Simulation summary

the reaction Ni(cyclo[CCHCHCHCH])(NO)* → Ni(NO)* + cyclo[CCHCHCHCH]* on Ni-terminated δ-Ni2Si(100) (axes b < a < c) by optB88-vdW//rev-vdW-DF2 (remark: this method puts whole depositions too far uphill) => reaction energy (each species adsorbed separately) 0.09 eV
AlBr3 adsorbate on the (101) surface of α-cristobalite SiO2 with a single silanol coverage of 4.9 per nm², not dissociated, surface concentration 0.61E14 cm-2 by r²SCAN+rVV10 => shortest bond from adsorbate Al to surface O 1.87 Å, shortest hydrogen bond (O-H···Br, from the surface's H to the acceptor) 2.45 Å, largest change in Al-Br bond length on adsorption 0.087 Å
reaction Ru(CH2CHCHCH2)(PhEt)(g) + 12 O2(g) → Ru(s) + 12 CO2(g) + 8 H2(g), PhEt: ethylbenzene by ωB97M(2) with measured sublimation enthalpies (remark: the same calculation in ωB97M-V missed its lab check) => reaction enthalpy at 298 K -49.69 eV
bond-breaking step that turns adsorbed CH3CH2CH3 into adsorbed CH3CHCH3 plus hydrogen adatom on N/Ti-terminated TiN(100) by optB88-vdW//rev-vdW-DF2 (remark: not checked against measurements) => reaction energy (each species adsorbed separately) 0.97 eV
the gas-phase reaction SiCl4 + HF → SiFCl3 + HCl by transition-state theory on ωB97M-V//PBE0-D3(BJ) (remark: not checked against measurements; the barrier from the reactants' complex may be much higher) => log10 of the rate per molecule in s⁻¹ under 100 Pa of the co-reactant (200 °C) -9.8, log10 of the rate per molecule in s⁻¹ under 100 Pa of the co-reactant (300 °C) -7.5, log10 of the rate per molecule in s⁻¹ under 100 Pa of the co-reactant (400 °C) -5.8
initially bare Mo(100), after adsorbing 15.2 F per nm², reaction 1/2 F2(g) → F(surface), 0.79 nm² cell by r²SCAN+rVV10 (remark: this method missed its lab check; r2SCAN+rVV10's magnetism here may be an artefact) => mean reaction energy (from zero up to this coverage) -4.24 eV, mean reaction energy (from 10.1 per nm² up to this coverage) -3.63 eV
wurtzite AlN [P6_3mc], Al interstitial (Al_i), charge 0, spin 1/2, about Cs symmetry, nucleus: Al with 3 N at 1.85 to 2.00 Å and 6 Al at 2.30 to 2.57 Å, part of the defect, 2.3 Å from the atom with the most spin by DD-PBE0 on HSE06 geometries (remark: the isotropic part lacks core polarization) => isotropic ²⁷Al hyperfine coupling a -31.7 MHz, axial ²⁷Al hyperfine coupling b (A∥ = a + 2b) 21.6 MHz
bare monoclinic HfO2(-111), etch step *Hf + *OH + HCl(g) → *Hf-Cl + H2O(g) (HCl turning OH into H2O; once the site has reacted with 1 HCl), 1.31 nm² cell by ωB97M-V//r²SCAN+rVV10 (remark: not checked against measurements; other bonds change too) => reaction energy (from the separated reactants to the separated products) -0.20 eV, reaction energy (from the separated reactants to the separated products, at the best site found) -0.27 eV, desorption energy of the gaseous product 0.59 eV
the aqueous cleavage of the Ga-As bond of Ga(OH)2(H2O)-AsH2 (a cluster model of GaAs) by H3PO4, 3 further explicit waters, etchant at 1 mol/L, a path on which the metal first binds the new group by ωB97M-V/C-PCM//B3LYP-D4 (remark: this method missed its lab check; the change with temperature is unreliable; the metal has fewer neighbors than in many solids, so may react far more easily than its film; the metal may hold too few waters; ωB97M-V's barriers on metals are below measured ones) => log10 of the Eyring rate per bond in s⁻¹ (80 °C, 1 mol/L of etchant) 0.7, log10 of the Eyring rate per bond in s⁻¹ (160 °C, 1 mol/L of etchant) 2.9
bare, unpassivated amorphous InGaZnO4, Si atom (bonded to 2 H and 2 Cl) of intact adsorbed SiH2Cl2, surface concentration Γ = 0.86 nm⁻² by r²SCAN ΔSCF on r²SCAN+rVV10 geometries (remark: not checked against measurements; one small patch, and a learned potential made the glass; at best metastable, as a reacted form is lower) => core-level Si 2p3/2 binding-energy shift (relative to Si bonded to 2 H and 2 Cl in gaseous SiH2Cl2) 0.10 eV, initial-state part of the Si 2p3/2 shift (relative to Si bonded to 2 H and 2 Cl in gaseous SiH2Cl2) 1.34 eV, final-state (screening) part of the Si 2p3/2 shift (relative to Si bonded to 2 H and 2 Cl in gaseous SiH2Cl2) -1.24 eV
hydroxylated m-ZrO2(-111), bridging OH coverage 4.5 nm⁻², reaction O-[C3H9Si]* + MoO2Cl2 → O-MoO2Cl* + [C3H9Si]Cl at a full inhibitor layer of (dimethylamino)trimethylsilane (bound by SiMe3(NMe2) + H* → SiC3H9* + C2H7N; 3.0 per nm²), less one molecule per cell,, lateral cell area 1.33 nm², under 10 Pa of gas by transition-state theory on optB88-vdW//r²SCAN+rVV10 (remark: not checked against measurements; with estimated vibrations) => log10 of the rate constant of the reaction from the adsorbed state in s⁻¹ (400 °C) 1.9
β-Si3N4(0001) surface terminated with 6.0 NH2 and 6.0 NH per nm², band of the rock of NH2 bonded to Si (9 modes per cell), in-plane cell area of 1.5 nm² by rev-vdW-DF2 (remark: not checked against measurements) => infrared intensity (per cell, field normal to the surface) 0.1 km/mol
SrTiO3 [Pm-3m], cubic perovskite, (110)[001] shear, remaining stress components relaxed by r2SCAN (remark: in r2SCAN the structure is unstable, or nearly so, even before it's strained) => volume change (at 21% shear strain) 1.1 %, volume change (at 24.5% shear strain) 1.6 %, volume change (at 28% shear strain) 2.3 %, volume change (at 31.5% shear strain) 3.3 %, volume change (at 35% shear strain) 4.4 %, volume change (at 38.5% shear strain) 6.0 %
the gas-phase oxidative addition Ru(CO)4 + Si2H6 → Ru(SiH3)2(CO)4 by transition-state theory with Eckart tunneling on PBE0-D3(BJ)//ωB97X-D3(BJ) (remark: the same calculation in ωB97M-V missed its lab check on rates; overstated, as the saddle lies below the reactants; may be far slower at low pressure) => log10 of the rate constant in cm³ molecule⁻¹ s⁻¹ (100 °C, high-pressure limit) -12.2, log10 of the rate constant in cm³ molecule⁻¹ s⁻¹ (200 °C, high-pressure limit) -12.8, log10 of the rate constant in cm³ molecule⁻¹ s⁻¹ (300 °C, high-pressure limit) -13.2, log10 of the rate constant in cm³ molecule⁻¹ s⁻¹ (400 °C, high-pressure limit) -13.4
wurtzite GaN [P63mc], N on Ga's site, charge -1, spin 1/2, about Cs symmetry, nucleus: N with 3 Ga at 1.85 to 1.86 Å, 2.65 Å from the atom with the most spin by DD-PBE0 on HSE06 geometries => isotropic ¹⁴N hyperfine coupling a 13.6 MHz, axial ¹⁴N hyperfine coupling b (A∥ = a + 2b) 3.04 MHz, quadrupole coupling eQVzz/h of ¹⁴N -2.10 MHz, net spin on the atom (in its Voronoi cell) 0.057 electrons
SiHF3 adsorbed on RhSi(011) (MnP type, b < a < c setting) with Si termination by r²SCAN+rVV10//rev-vdW-DF2 (remark: the same calculation in rev-vdW-DF2 missed its lab check on binding energies) => harmonic free energy of adsorption at 10 Pa (200 °C) 0.78 eV, harmonic free energy of adsorption at 10 Pa (300 °C) 1.00 eV, harmonic free energy of adsorption at 10 Pa (400 °C) 1.21 eV